* HfCrPd6 in P4/mmm: MACE-MPA-0 (machine-learned potential) Hill-averaged shear modulus G_H 77.22 GPa, aggregate Young's modulus Y (VRH) 199.7 GPa, stiffness matrix element C11 237.9 GPa, stiffness matrix element C12 125.7 GPa, stiffness matrix element C13 124.1 GPa, stiffness matrix element C33 226.1 GPa
* Ag1 Co2 Nb1 in Fm-3m, No. 225: rMS-RPBEl average volume per atom 13.5 Å^3/atom
* Al2 S2 Se3 in Cm, No. 8: MACE-MPA-0+D3(BJ) (machine-learned potential) lowest q = 0 optical phonon frequency ν_opt (minus sign if imaginary) -137.7 cm⁻¹
* Ca2 Mn1 O6 Sb1 in C2/m, No. 12, shear strain of +3.6% between the [001] and [010] directions: AK13 (remark: not the ground state) largest local spin magnetic moment μ_spin 3.795 Bohr magnetons
* SrCo2O3 in Cmmm, +1.12% shear strain between [001] and [010]: r²SCAN (remark: doubtful) largest local spin magnetic moment μ_spin 1.239 Bohr magnetons
* Ge6 Pb1 Si5 in C222, No. 21: GFN1-xTB (tight binding) (remark: doubtful: the gap is so narrow that the bands may be inverted) effective mass of electrons 0.24 mₑ
* Cr1 Ni4 Y1 in F-43m, No. 216: GGA-PBEsol enthalpy of formation -0.13 eV per atom
* ordered CaAl1.5Ga2.5 in Amm2, No. 38, +3% biaxial strain in (010), no Poisson relaxation: r²SCAN density of states within about 0.2 eV of the Fermi energy 0.214 states/eV per atom, E(ε) − E(0) 15.76 meV per atom, average in-plane normal stress (+ tensile, − compressive) 3.867 GPa